Calculations on an yttrium-on-indium substitution in ordered In0.25Al0.75As (P-43m) (an ordered alloy, in the growth that favours it most, with chemical potentials relative to the elements of -2.86 eV for Y and 0 eV for In) with r2SCAN with HSE06 band edges (remark: the defect may not keep this charge in a larger cell; not checked against measurements) yield a defect formation energy at the valence band maximum (q = +1) of 2.45 eV and a defect formation energy at the valence band maximum (q = -1) of 4.58 eV.
Calculations on the reaction Ge2H6(g) → Ge2H5* + H* (dissociative adsorption; Ge2H5 goes to the Sn atom and H to the Ge atom) at neighbouring atoms of two dimers in one row (bare Ge and bare Sn) on clean Ge(001) 2×1 (2.56 nm² cell) with r2SCAN+rVV10 (remark: this method missed its lab check on barriers) yield an energy barrier measured from the adsorbed state of 0.63 eV, an energy of the transition state above the separated reactants of 0.04 eV, a barrier for the reverse reaction of 1.48 eV and a ΔE‡_overall, largest rise from any state to a subsequent one of 0.63 eV.
With r2SCAN+rVV10, we obtain for the reaction I(g) → I(surface) on I-covered Ru(0001) at a coverage of 7.9 I atoms/nm², starting from the clean surface (0.76 nm² cell) (remark: this method missed its lab check) an average ΔE of reaction over the coverage range from zero to the present coverage of -2.90 eV.
With PBEsol on rescaled r2SCAN geometries, we obtain for the Cu-C pair (Cu on Rh's site and interstitial C) in Rh (Fm-3m) (108-site supercell, 4.27 Å apart, sharing 1 host neighbour, C beside 6 Rh) (remark: not checked against measurements) a pair binding energy (positive when binding is favorable) of 0.030 eV.
Calculations on Cr on Ge's site in rutile GeO2 (P42/mnm) (charge -1, spin 3/2, about D2h symmetry, nucleus: O with 3 Ge at 1.87 to 1.92 Å, 3.94 Å from the atom with the most spin, mean of 8 alike) with hybrid DFT (HSE06) yield a ¹⁷O Fermi contact term of -0.37 MHz, a ¹⁷O anisotropic HFCC A_aniso (A∥ = A_iso + 2A_aniso) of -0.20 MHz, a nuclear quadrupole coupling constant of ¹⁷O of 7.99 MHz, a η_EFG of 0.04, a spin density integrated over the atom's Voronoi cell of 0.001 electrons and a p-orbital spin population in the atom's PAW sphere of 0.001 electrons.
Calculations on a 5-atom Co cluster on β-Si3N4(10-10) with 4.5 NH2 and 4.5 NH per nm² (lowest form found, unreacted with the surface) with DFT (PBEsol) (remark: the same calculation in r2SCAN+rVV10 missed its lab check; may include a change of the surface itself; rests on an intact structure that is metastable against reacting with the surface) yield a per-atom dissociation energy of the supported cluster into isolated adatoms of 2.29 eV.
Calculations on Mg on Al's site in InAlP2 (P-4m2) with r2SCAN with HSE06 band edges (remark: may be too deep; only probably shallow; this method missed its lab check) yield a (-1/0) thermodynamic transition level above the valence band edge of 0.07 eV and a (-1/0) thermodynamic transition level below the conduction band edge of 2.20 eV.
Calculations on SiMe3(NMe2) adsorbed on AlN(0001), with three F for every four top Al atoms (coverage 1.00 per nm², intact) with ωB97M-V//r2SCAN+rVV10 (remark: not checked against measurements; the slab has an unscreened polarization field; a bond of the surface opens) yield an electronic adsorption energy ΔE_ads, exothermic negative of -2.29 eV.
Calculations on O-vacancy defect near the interface of an amorphous HfO2 film on amorphous SiO2 (0.8 Å into the amorphous SiO2 from interface 1) with HISS (remark: one site in one model; a metastable level in HSE06; a nearby site is lower; a lower state of another sort isn't counted; the same calculation in HSE06 missed its lab check) yield a +2/+1 trap level above the valence band edge of amorphous HfO2 of 2.98 eV.
With ωB97X-D3(BJ), we obtain for the gas-phase protolysis SiF4 + CH3CH(CH3)OH → SiF3OCH(CH3)2 + HF an entropy change from separated reactants to the transition state on the singlet potential energy surface at 298 K and 1 bar of -165.0 J/(mol K) and a ΔZPVE from the separated reactants to the singlet TS of -4.0 kJ mol⁻¹.
With r2SCAN+rVV10, we obtain for the ligand transfer F* + SiHCl(CH3)2 → H* + SiFCl(CH3)2, which hands H to a top In atom (originally bonded to 6 F) on InF3 surface with (01-12) orientation (1.17 nm² cell) (remark: not checked against measurements; other bonds change too) a ΔE_rxn (separated reactants → separated products) of -0.11 eV, a reaction energy before product desorption, relative to the separated reactants of -1.03 eV and a desorption energy of the volatile product of 0.92 eV.
Calculations on Mo(C6H6)(CO)3(a) → Mo(C6H6)(CO)2(a) + CO(a) on Mo(110) precovered with 9.1 × 10¹⁴ NH/cm² (1.75 nm² cell) with rev-vdW-DF2 (remark: this method missed its lab check on clean surfaces' barriers; the layer rearranges into a lower form than its reference; the barrier may be too high, as the path starts above the reactants' lowest state; counts from the reactant's rearranged layer; the top may be too high, as its layer is in a higher form than the reactant's) yield an activation energy (Ea) relative to the adsorbed reactant state of 1.21 eV.